DFT results

r²SCAN gives ScIrPtIn in I-4m2, #119 a resistivity–mean free path product along the worst axis of 49.8 ×10⁻¹⁶ Ω m².

r2SCAN+rVV10 gives Ac2IrBr in R-3m, #166 a resistivity–mean free path product along the worst axis of 239 ×10⁻¹⁶ Ω m².

r²SCAN gives Ag2Ga6Al in P-6m2 a resistivity–mean free path product along the worst axis of 9.21 ×10⁻¹⁶ Ω m².

r²SCAN predicts that ZrPt2Zn in Pmmn, #59 has a resistivity–mean free path product along the worst axis of 22.4 ×10⁻¹⁶ Ω m².

r²SCAN predicts that Sc2Cu2Si3 in Cmcm, #63 has a resistivity–mean free path product along the worst axis of 52.8 ×10⁻¹⁶ Ω m².

r²SCAN predicts that FeNi2 in Cmcm, #63 has a resistivity–mean free path product along the worst axis of 10.8 ×10⁻¹⁶ Ω m² and a transport spin polarization Pt of 73 %.

r²SCAN gives ScZr2Se in Cmcm a resistivity–mean free path product along the worst axis of 131 ×10⁻¹⁶ Ω m².

r²SCAN gives VCrRu in Amm2, #38 a resistivity–mean free path product along the worst axis of 26.8 ×10⁻¹⁶ Ω m² and a transport spin polarization Pt of -7 %.

r²SCAN gives Zr3TiRh2 in P4mm, #99 a resistivity–mean free path product along the worst axis of 21.6 ×10⁻¹⁶ Ω m².

r²SCAN predicts that Zr6CoPd in I4/mmm has a resistivity–mean free path product along the worst axis of 17.5 ×10⁻¹⁶ Ω m² and a transport spin polarization Pt of 11 %.

r2SCAN+rVV10 predicts that Cu2ScTe3 in P21/m has a resistivity–mean free path product along the worst axis of 114 ×10⁻¹⁶ Ω m².

r²SCAN predicts that Ba2PdCuSn4 in Amm2, #38 has a resistivity–mean free path product along the worst axis of 39.3 ×10⁻¹⁶ Ω m².